Simulation summary

GaCoGe(100) (#129), 9.8 Å thick by LDA (remark: doubtful: it includes the strain energy of another functional's geometry) → specific surface energy 1.41 J/m^2
U2RhC2 (I4/mmm), (001) surface, 6.2 Å film by PBEsol+SOC → specific surface energy 2.29 J/m^2
BiInCuCo(110) (#26), 6.4 Å thick by BEEF-vdW (remark: doubtful: it includes the strain energy of another functional's geometry) → specific surface energy 0.43 J/m^2
Bi2CoTi4(101) (#140), 6.5 Å thick by LDA (remark: doubtful: it includes the strain energy of another functional's geometry) → specific surface energy 1.78 J/m^2
VNbTa3(010) (#12), 4.5 Å thick by r2SCAN → specific surface energy 2.46 J/m^2
Ni3Pt(100) (#139), 7.2 Å thick by HSEsol (remark: doubtful: it includes the strain energy of another functional's geometry) → specific surface energy 1.88 J/m^2
ZrAuIn (P63mc), (11-20) surface, 11.4 Å film by r2SCAN → specific surface energy 1.64 J/m^2
RuKO3(010) (#14), 8.2 Å thick by WC (remark: doubtful: it includes the strain energy of another functional's geometry) → specific surface energy 0.51 J/m^2